| crystal | space group | theory | result |
|---|---|---|---|
| Mg₉Te₂Se₅S₂ | Pmn2₁, no. 31 | r²SCAN+rVV10 | density 3.23 g/cm³; energy above the lowest-energy combination of other phases 48 meV/atom; crystal binding energy relative to isolated atoms 3.65 eV per atom |
| sodium pentafluoroorthotellurate | P1, no. 1 | r²SCAN+rVV10 | density 3.88 g/cm³; energy above the lowest-energy combination of other phases 15 meV/atom; crystal binding energy relative to isolated atoms 3.59 eV per atom |
| RbAlTiO₄ | P2₁/m, no. 11 | r²SCAN+rVV10 | density 4.14 g/cm³; energy above the lowest-energy combination of other phases 13 meV/atom; crystal binding energy relative to isolated atoms 6.07 eV per atom |
| ThSiS₄ | I4₁/a, no. 88 | DFT-PBEsol | density 5.08 g/cm³; energy above the lowest-energy combination of other phases 114 meV/atom |
| Ra3SnSi3Se | C2/m | r²SCAN+rVV10 | density 5.87 g/cm³; energy above the lowest-energy combination of other phases 13 meV/atom; crystal binding energy relative to isolated atoms 4.09 eV per atom |
| Li3VO4 | Pmn21 | r²SCAN+U+rVV10 | density 2.72 g/cm³; energy above the lowest-energy combination of other phases -150 meV/atom |
| NaBiS2 | I41/amd | r²SCAN+rVV10 | density 5.36 g/cm³; energy above the lowest-energy combination of other phases 21 meV/atom; crystal binding energy relative to isolated atoms 3.32 eV per atom |
| PdIn2 | Fm-3m | DFT-r2SCAN | density 8.54 g/cm³; energy above the lowest-energy combination of other phases 9 meV/atom; crystal binding energy relative to isolated atoms 3.45 eV per atom; DOS at EF 0.37 per eV per atom |
| PtHfS₄ | P-3m1, no. 164 | r²SCAN+rVV10 | density 6.74 g/cm³; energy above the lowest-energy combination of other phases 6 meV/atom; crystal binding energy relative to isolated atoms 5.30 eV per atom |
| TaNiAs | Pnma | DFT-r2SCAN | density 12.41 g/cm³; energy above the lowest-energy combination of other phases 36 meV/atom; crystal binding energy relative to isolated atoms 5.61 eV per atom; DOS at EF 0.12 per eV per atom |
| CoIr2Te3I3 | P42/mmc | DFT-r2SCAN | density 7.69 g/cm³; energy above the lowest-energy combination of other phases 104 meV/atom; crystal binding energy relative to isolated atoms 3.49 eV per atom |
| Na₃Ti₃Mo₄Si₄N₁₆ | Pm, no. 6 | DFT-r2SCAN | density 4.96 g/cm³; crystal binding energy relative to isolated atoms 5.58 eV per atom; DOS at EF 0.05 per eV per atom |
| KZr2Pt3As3 | P3m1 | DFT-r2SCAN | density 9.03 g/cm³; energy above the lowest-energy combination of other phases 79 meV/atom; crystal binding energy relative to isolated atoms 5.10 eV per atom; DOS at EF 0.32 per eV per atom |
| CaY₁₂Zr₂TcO₂₄ | R-3, no. 148 | DFT-r2SCAN | density 5.07 g/cm³; energy above the lowest-energy combination of other phases 90 meV/atom; crystal binding energy relative to isolated atoms 7.05 eV per atom |
| Sr₂MnFe₃As₄ | P4₂/mcm, no. 132 | DFT-r2SCAN | density 5.66 g/cm³; crystal binding energy relative to isolated atoms 3.91 eV per atom; DOS at EF 0.101 per eV per atom |
| LaNi4Cd | F-43m | DFT-r2SCAN | density 8.93 g/cm³; energy above the lowest-energy combination of other phases 35 meV/atom; crystal binding energy relative to isolated atoms 4.15 eV per atom; DOS at EF 0.46 per eV per atom |
| TaReBe | Cmcm, no. 63 | DFT-r2SCAN | density 14.98 g/cm³; energy above the lowest-energy combination of other phases 210 meV/atom; crystal binding energy relative to isolated atoms 6.71 eV per atom; DOS at EF 0.39 per eV per atom |
| PbTi₃(P₂O₇)₄ | R3, no. 146 | r²SCAN+U+rVV10 | density 3.38 g/cm³; energy above the lowest-energy combination of other phases 36 meV/atom |
| BeGeB2N4 | I-4 | DFT-r2SCAN | density 4.48 g/cm³; energy above the lowest-energy combination of other phases 141 meV/atom; crystal binding energy relative to isolated atoms 5.83 eV per atom |
| CsPd₂AlGe | I4/mmm, no. 139 | r²SCAN+rVV10 | density 6.62 g/cm³; energy above the lowest-energy combination of other phases 84 meV/atom; crystal binding energy relative to isolated atoms 4.04 eV per atom; DOS at EF 0.44 per eV per atom |
| zinc titanium nitride | Pna2₁, no. 33 | DFT-r2SCAN | density 4.90 g/cm³; energy above the lowest-energy combination of other phases -57 meV/atom; crystal binding energy relative to isolated atoms 5.00 eV per atom |
| Sc₂NbN₃ | I4/mmm, no. 139 | LAK | density 5.52 g/cm³; DOS at EF 0.28 per eV per atom |
| Ca2FeO3I | P4/nmm | r²SCAN+rVV10 | density 4.41 g/cm³; energy above the lowest-energy combination of other phases 9 meV/atom; crystal binding energy relative to isolated atoms 5.21 eV per atom |
| Ni₈PtGa₁₈S₃₆ | C2/m, no. 12 | r²SCAN+rVV10 | density 4.15 g/cm³; energy above the lowest-energy combination of other phases 24 meV/atom; crystal binding energy relative to isolated atoms 4.07 eV per atom |